Computed values

compound	system	theory	remark	result
pristine Rh(111)	ordered monolayer of the phosphonic acid C8H19O3P (R-PO(OH)2 → RPO3* + H2, R = octyl), 4.6 molecules/nm², 2 per cell	r2SCAN+rVV10 on rev-vdW-DF2 geometries	not checked against measurements	monolayer formation energy per molecule from the uncoated substrate and the vapor (negative values favorable) -1.61 eV; Φ_bare 5.25 eV
pristine W(110)	ordered monolayer of the phosphonic acid C6H2F5O3P (R-PO(OH)2 → RPO3H* + ½ H2, R = pentafluorophenyl), 4.04 molecules/nm², 2 per cell	BEEF-vdW on rev-vdW-DF2 geometries	not checked against measurements	monolayer formation energy per molecule from the uncoated substrate and the vapor (negative values favorable) -2.53 eV; Φ_bare 5.07 eV
clean anatase TiO2(101) surface	ordered monolayer of the carboxylic acid C7HF5O2 (R-COOH → RCOO* + H*, R = pentafluorophenyl, H* on a surface anion), 2.07 molecules/nm², 2 per cell	optB88-vdW on rev-vdW-DF2 geometries	not checked against measurements	monolayer formation energy per molecule from the uncoated substrate and the vapor (negative values favorable) -1.92 eV
α-quartz SiO2(0001) with 9.7 geminal silanols per nm²	ordered monolayer of the aminosilane C22H49NSi (O-H* + R-SiMe2(NMe2) → O-SiMe2R* + HNMe2, R = octadecyl), 3.25 molecules per nm², 2 per cell	rev-vdW-DF2	not checked against measurements	monolayer formation energy per molecule from the uncoated substrate and the vapor (negative values favorable) -1.49 eV; grafting energy per unit area from the vapour onto the ungrafted surface (negative = favourable) -4.9 eV/nm²
pristine Ag(111)	ordered monolayer of the phosphonic acid C11H23O3P (R-PO(OH)2 → RPO3H* + ½ H2, R = undec-10-enyl), 4.63 molecules/nm², 1 per cell	optB88-vdW on rev-vdW-DF2 geometries	not checked against measurements	monolayer formation energy per molecule from the uncoated substrate and the vapor (negative values favorable) -2.38 eV
pristine Nb(110)	ordered monolayer of the carboxylic acid C7H6O2 (R-COOH → RCOO* + ½ H2, R = phenyl), 4.34 molecules/nm², 2 per cell	optB88-vdW on rev-vdW-DF2 geometries	not checked against measurements; a carboxylate has bent over, and binds through its carbon too	monolayer formation energy per molecule from the uncoated substrate and the vapor (negative values favorable) -3.58 eV
pristine Cu(100)	ordered monolayer of the alkyne C12H5F17 (R-C≡CH → RCC* + ½ H2, R = 1H,1H,2H,2H-perfluorodecyl), 2.25 molecules/nm², 1 per cell	BEEF-vdW on rev-vdW-DF2 geometries	not checked against measurements	monolayer formation energy per molecule from the uncoated substrate and the vapor (negative values favorable) -1.33 eV; Φ_bare 4.73 eV
pristine Pt(111)	ordered monolayer of the amine C12H27N (R-NH2 → RNH2*, R = dodecyl), 5 molecules/nm², 1 per cell	optB88-vdW on rev-vdW-DF2 geometries	not checked against measurements	monolayer formation energy per molecule from the uncoated substrate and the vapor (negative values favorable) -2.22 eV
pristine Al(111)	ordered monolayer of the sulfonic acid C8H18O3S (R-SO3H → RSO3* + ½ H2, R = octyl), 4.84 molecules/nm², 1 per cell	BEEF-vdW on rev-vdW-DF2 geometries	not checked against measurements; a thicker slab binds a little more weakly	monolayer formation energy per molecule from the uncoated substrate and the vapor (negative values favorable) -2.21 eV
clean wurtzite ZnO(10-10)	ordered monolayer of the phosphonic acid C11H23O3P (R-PO(OH)2 → RPO3H* + H*, R = undec-10-enyl, H* on a surface anion), 3.98 molecules/nm², 2 per cell	r2SCAN+rVV10 on rev-vdW-DF2 geometries	not checked against measurements; a proton has passed between the heads, so the equation gives their average form	monolayer formation energy per molecule from the uncoated substrate and the vapor (negative values favorable) -3.92 eV
pristine Ir(111)	ordered monolayer of the sulfonic acid C4H10O3S (R-SO3H → RSO3* + ½ H2, R = butyl), 5.24 molecules/nm², 1 per cell	r2SCAN+rVV10 on rev-vdW-DF2 geometries	not checked against measurements; a thicker slab probably binds a little more strongly	monolayer formation energy per molecule from the uncoated substrate and the vapor (negative values favorable) -1.42 eV
pristine Au(111)	ordered monolayer of the thiol C11H24OS (R-SH → RS* + ½ H2, R = 11-hydroxyundecyl), 3.92 molecules/nm², 2 per cell	optB88-vdW on rev-vdW-DF2 geometries	not checked against measurements; without the metal adatoms that real thiolates bind; without the herringbone reconstruction	monolayer formation energy per molecule from the uncoated substrate and the vapor (negative values favorable) -1.81 eV
pristine NiAl(110)	ordered monolayer of the amine C18H39N (R-NH2 → RNH2*, R = octadecyl), 4.33 molecules/nm², 1 per cell	optB88-vdW on rev-vdW-DF2 geometries	not checked against measurements	monolayer formation energy per molecule from the uncoated substrate and the vapor (negative values favorable) -2.86 eV
ZrO2(-111) (monoclinic, clean surface)	ordered monolayer of C6H6O (R-OH → RO* + H*, R = phenyl, H* on a surface anion), 4.51 molecules/nm², 2 per cell	r2SCAN+rVV10 on rev-vdW-DF2 geometries	not checked against measurements	monolayer formation energy per molecule from the uncoated substrate and the vapor (negative values favorable) -1.70 eV
bare RuAl(110)	ordered monolayer of the thiol C11H24S (R-SH → RS* + ½ H2, R = undecyl), 3.19 molecules per nm², 2 per cell	BEEF-vdW on rev-vdW-DF2 geometries	not checked against measurements; r2SCAN+rVV10's magnetism here may be an artefact	monolayer formation energy per molecule from the uncoated substrate and the vapor (negative values favorable) -2.49 eV; Φ_bare 4.91 eV
clean rutile GeO2(110) slab	ordered monolayer of the amine C18H39N (R-NH2 → RNH2*, R = octadecyl), 3.74 molecules/nm², 2 per cell	BEEF-vdW on rev-vdW-DF2 geometries	not checked against measurements; sensitive to the slab's thickness	monolayer formation energy per molecule from the uncoated substrate and the vapor (negative values favorable) -2.32 eV